DFT results

| formula | space group | theory | result |
|---|---|---|---|
| Mg5Rh6Sb6 | Im-3m | a learned potential, quasi-harmonic to first order, on a structure that the potential relaxed and DFT didn't | α_c (300 K, MLIP) 12.6 ppm/K |
| LaNiP | P-6m2, #187 | r2SCAN+rVV10 | ΔE_f -1.26 eV atom⁻¹ |
| RbGeH3 | R3m, #160 | r2SCAN+rVV10 | ΔE_f -0.17 eV atom⁻¹ |
| YCoBN | P4/nmm, #129 | DFT (PBEsol) | logarithmic average phonon frequency ω_log 34.3 meV; λ × mean-squared phonon energy 227 meV² |
| Li2IrIn | F-43m, #216 | r2SCAN meta-GGA | calculated density 8.68 g/cm3; formation energy with respect to competing phases 35 meV/atom; E_coh 3.49 eV atom⁻¹; DOS at E_F 0.29 per eV per atom |
| CaZnN | P4/nmm | r2SCAN meta-GGA | atomic volume 15.6 Å³ per atom |
| LiIr2Zn | P-6m2, #187 | r2SCAN meta-GGA | ΔE_f -0.19 eV atom⁻¹ |
| LiBa2AgAs2 | P-6m2 | r2SCAN+rVV10 | conduction-band density of states effective mass 1.25 m_e; electron effective mass in the lightest direction 0.32 m_e; effective electron mass m_n* in the direction of largest mass 1.18 m_e; energy separation to the next conduction band at the CBM 0.20 eV; density of states effective mass of holes m_dh 0.53 m_e; minimum eigenvalue of the hole effective-mass tensor 0.21 m_e |